First-principles data

At the r²SCAN level, a regular Si-Si bond with added 2 F near the interface of nitrided SiO2 on Si(001) (1.2 Å into the Si from interface 1) (remark: one site in one model; not checked against measurements) shows a binding energy (positive if bound) relative to 2 separate atoms of interstitial F 8.7 Å into the Si (Fermi level at the VBM of Si) of 3.46 eV, a binding energy (positive if bound) relative to 2 separate atoms of interstitial F 8.7 Å into the Si (Fermi level at mid-gap of Si) of 4.22 eV and a binding energy (positive if bound) relative to 2 separate atoms of interstitial F 8.7 Å into the Si (Fermi level at the CBM of Si) of 4.24 eV.